TlVF8 (Amm2) (on the lattice of TlNbF8) was studied in HSE06, where its onset of strong absorption (10 per μm) equals 4.815 eV, its reflectance at 589 nm equals 6.556 %, its refractive index at 589 nm equals 1.688, its extinction coefficient at 589 nm equals 0.000, its refractive index at 193 nm equals 1.836 and its extinction coefficient at 193 nm equals 1.003.
MgIn2SnO6 (P-3m1) was studied in TASK, where its onset of strong absorption (10 per μm) equals 3.758 eV, its reflectance at 589 nm equals 10.97 %, its refractive index at 589 nm equals 1.983, its extinction coefficient at 589 nm equals 0.104, its refractive index at 193 nm equals 1.845 and its extinction coefficient at 193 nm equals 0.488.
BaP3 (P2_1/c) was studied in PBEsol, where its onset of strong absorption (10 per μm) equals 1.736 eV, its reflectance at 589 nm equals 41.26 %, its refractive index at 589 nm equals 4.266, its extinction coefficient at 589 nm equals 1.149, its refractive index at 193 nm equals 1.793 and its extinction coefficient at 193 nm equals 2.364.
Within r2SCAN, Hg3ZnS3Te (Pm) is found to have an onset of strong absorption (10 per μm) of 2.101 eV, a reflectance at 589 nm of 26.02 %, a refractive index at 589 nm of 2.999, an extinction coefficient at 589 nm of 0.470, a refractive index at 193 nm of 2.279 and an extinction coefficient at 193 nm of 1.730.
AuS2Cl (C2221) (+0.5% uniaxial strain along [100]) was studied in r2SCAN+D3(BJ), where its onset of strong absorption (10 per μm) equals 1.499 eV, its reflectance at 589 nm equals 46.33 %, its refractive index at 589 nm equals 3.494, its extinction coefficient at 589 nm equals 2.417, its refractive index at 193 nm equals 2.009 and its extinction coefficient at 193 nm equals 1.245.
Ta2MoO8 (Cmm2) was studied in PBEsol0, where its onset of strong absorption (10 per μm) equals 4.388 eV, its reflectance at 589 nm equals 14.90 %, its refractive index at 589 nm equals 2.257, its extinction coefficient at 589 nm equals 0.000, its refractive index at 193 nm equals 2.042 and its extinction coefficient at 193 nm equals 1.210.
MgPb3S3Se (R3m) (+3% (0001) biaxial strain) was studied in HSE06, where its onset of strong absorption (10 per μm) equals 2.427 eV, its reflectance at 589 nm equals 36.88 %, its refractive index at 589 nm equals 4.086, its extinction coefficient at 589 nm equals 0.166, its refractive index at 193 nm equals 1.087 and its extinction coefficient at 193 nm equals 1.692.
Within HSE06, Ga2Al2NAs3 (P-4m2) (+2.25% biaxial strain parallel to (001), zero out-of-plane strain) is found to have an onset of strong absorption (10 per μm) of 2.046 eV, a reflectance at 589 nm of 31.98 %, a refractive index at 589 nm of 3.505, an extinction coefficient at 589 nm of 0.562, a refractive index at 193 nm of 1.803 and an extinction coefficient at 193 nm of 2.785.
CaSn2S3 (P-3m1) (at 3 GPa) was studied in LDA, where its onset of strong absorption (10 per μm) equals 1.774 eV, its reflectance at 589 nm equals 42.22 %, its refractive index at 589 nm equals 4.547, its extinction coefficient at 589 nm equals 0.841, its refractive index at 193 nm equals 1.049 and its extinction coefficient at 193 nm equals 1.933.
Ga2F3 (C2/m) was studied in HSE06, where its onset of strong absorption (10 per μm) equals 3.954 eV, its reflectance at 589 nm equals 11.74 %, its refractive index at 589 nm equals 2.043, its extinction coefficient at 589 nm equals 0.000, its refractive index at 193 nm equals 1.563 and its extinction coefficient at 193 nm equals 0.676.
Within PBEsol, ZnGa2S2TeSe (P1) is found to have an onset of strong absorption (10 per μm) of 2.318 eV, a reflectance at 589 nm of 30.97 %, a refractive index at 589 nm of 3.496, an extinction coefficient at 589 nm of 0.214, a refractive index at 193 nm of 1.822 and an extinction coefficient at 193 nm of 2.256.
Within r2SCAN, MgSb4O8 (P-1) is found to have an onset of strong absorption (10 per μm) of 2.616 eV, a reflectance at 589 nm of 21.04 %, a refractive index at 589 nm of 2.695, an extinction coefficient at 589 nm of 0.004, a refractive index at 193 nm of 1.817 and an extinction coefficient at 193 nm of 1.413.
Within DD-r2SCANH, Mg2PbZnS4 (Pm) is found to have an onset of strong absorption (10 per μm) of 3.439 eV, a reflectance at 589 nm of 17.30 %, a refractive index at 589 nm of 2.424, an extinction coefficient at 589 nm of 0.000, a refractive index at 193 nm of 2.407 and an extinction coefficient at 193 nm of 1.629.
Within LAK, CaSbO3 (R-3) is found to have an onset of strong absorption (10 per μm) of 2.812 eV, a reflectance at 589 nm of 16.95 %, a refractive index at 589 nm of 2.400, an extinction coefficient at 589 nm of 0.000, a refractive index at 193 nm of 2.024 and an extinction coefficient at 193 nm of 1.050.
ScCsSe2O8 (P-3m1) (on the lattice of ScTlSe2O8) was studied in HSE06, where its onset of strong absorption (10 per μm) equals 6.671 eV, its reflectance at 589 nm equals 6.392 %, its refractive index at 589 nm equals 1.677, its extinction coefficient at 589 nm equals 0.000, its refractive index at 193 nm equals 2.100 and its extinction coefficient at 193 nm equals 0.053.
Pb3S4 (Pbam) was studied in r2SCAN, where its onset of strong absorption (10 per μm) equals 1.466 eV, its reflectance at 589 nm equals 31.06 %, its refractive index at 589 nm equals 3.093, its extinction coefficient at 589 nm equals 1.093, its refractive index at 193 nm equals 1.344 and its extinction coefficient at 193 nm equals 1.818.
Within M06-HF, AgGaOS (P2_1/c) is found to have an onset of strong absorption (10 per μm) of 8.117 eV, a reflectance at 589 nm of 8.341 %, a refractive index at 589 nm of 1.812, an extinction coefficient at 589 nm of 0.000, a refractive index at 193 nm of 2.011 and an extinction coefficient at 193 nm of 0.000.
Within PBEsol, Cu2ZnSiTe4 (P1) is found to have an onset of strong absorption (10 per μm) of 1.223 eV, a reflectance at 589 nm of 36.53 %, a refractive index at 589 nm of 3.769, an extinction coefficient at 589 nm of 1.004, a refractive index at 193 nm of 1.500 and an extinction coefficient at 193 nm of 2.273.
Within r2SCAN+rVV10, H2Ca2O3 (P-3m1) (+1.6% uniaxial strain along [11-20], other dimensions held) is found to have an onset of strong absorption (10 per μm) of 5.579 eV, a reflectance at 589 nm of 7.111 %, a refractive index at 589 nm of 1.727, an extinction coefficient at 589 nm of 0.000, a refractive index at 193 nm of 1.919 and an extinction coefficient at 193 nm of 0.430.
Experiment gives unstrained SeO2 (P42/mbc) a refractive index of 1.76 (at 589 nm). SeO2 (Pmc21) (+1% biaxial strain in the (010) plane) was studied in r2SCAN+D3(BJ), where its onset of strong absorption (10 per μm) equals 4.426 eV, its reflectance at 589 nm equals 13.53 %, its refractive index at 589 nm equals 2.164, its extinction coefficient at 589 nm equals 0.000, its refractive index at 193 nm equals 2.169 and its extinction coefficient at 193 nm equals 1.447.
wurtz-stannite Cu2CdSiS4 (pressurized to 5 GPa) was studied in r2SCAN, where its onset of strong absorption (10 per μm) equals 3.163 eV, its reflectance at 589 nm equals 23.49 %, its refractive index at 589 nm equals 2.879, its extinction coefficient at 589 nm equals 0.078, its refractive index at 193 nm equals 2.226 and its extinction coefficient at 193 nm equals 1.650.
Within HSE12s, H4MnO2F2 (C2/m) is found to have an onset of strong absorption (10 per μm) of 9.491 eV, a reflectance at 589 nm of 3.241 %, a refractive index at 589 nm of 1.439, an extinction coefficient at 589 nm of 0.000, a refractive index at 193 nm of 1.525 and an extinction coefficient at 193 nm of 0.011.
Within HSEsol, ZnIn2SnSb4 (Fmm2) is found to have an onset of strong absorption (10 per μm) of 1.477 eV, a reflectance at 589 nm of 41.94 %, a refractive index at 589 nm of 3.977, an extinction coefficient at 589 nm of 1.622, a refractive index at 193 nm of 0.881 and an extinction coefficient at 193 nm of 2.238.
Within PBEsol, BaSeF6 (C2) (fixed BaSF6 cell) is found to have an onset of strong absorption (10 per μm) of 4.689 eV, a reflectance at 589 nm of 7.738 %, a refractive index at 589 nm of 1.771, an extinction coefficient at 589 nm of 0.000, a refractive index at 193 nm of 1.594 and an extinction coefficient at 193 nm of 0.520.